crystal	space group	functional	result
orthorhombic CuMgNa2H5	Cmc21, orthorhombic	r2SCAN	volume per atom 11 A^3/atom
Rb2PbGeI6	Fm-3m	r2SCAN+rVV10	splitting of the top two valence bands 1.18 eV
C16H26NiO2S4	P-1	r2SCAN+rVV10	Bader volume averaged over Ni sites 13.3 Å³; Bader volume averaged over H sites 6.7 Å³; Bader volume averaged over C sites 8.1 Å³; Bader volume averaged over O sites 14.4 Å³; Bader volume averaged over S sites 27.1 Å³
orthorhombic AuPtZr	Cmcm, orthorhombic	r2SCAN	position of the reflectivity dip 680 nm; minimum reflectance of the dip 40 %
AlVO4	I-4	r2SCAN	bandgap pressure coefficient αP 323 meV/GPa; theoretical slope of Eg versus the natural logarithm of volume -2.11 eV; theoretical direct band gap deformation potential ∂Eg,dir/∂ln V -0.73 eV; B 6.5 GPa
rhombohedral plutonium monosulphide	R-3m, rhombohedral	r2SCAN	reflectivity at 450 nm 28 %; reflectivity at 550 nm 47 %; reflectivity at 633 nm 58 %; reflectivity at 650 nm 57 %
Cs2Ca2NpS6	C2/m	r2SCAN+rVV10 shifted to the HSE06 gap	refractive index extrapolated to infinite wavelength 2.28; high-frequency relative permittivity 5.19; refractive index n (λ = 589 nm) 2.96; long-wavelength Δn 0.112; birefringence at 589 nm 0.619; direct absorption onset at α = 1 μm⁻¹ 2.02 eV
Rb2CdI2Cl2	Ama2	r2SCAN+rVV10	mh* (∥ c) 10 m_e; hole mass along the b-axis 10 m_e; hole effective mass along a 30 m_e
orthorhombic zirconium ruthenium phosphide	-	r2SCAN	elastic stiffness constant C44 129 GPa; elastic stiffness constant C55 126 GPa; elastic stiffness constant C66 125 GPa
orthorhombic Cu3IrLa2	Fmmm, orthorhombic	r2SCAN	bulk resistivity times mean free path along the axis where the product is largest 24.6 ×10⁻¹⁶ Ω m²
monoclinic Co2Na2B12O21	C2/c, monoclinic	HSE06	theoretical band gap 4.9 eV
Ba8IrF2	C2/m	r2SCAN+rVV10	net spin moment 0.1 μB per atom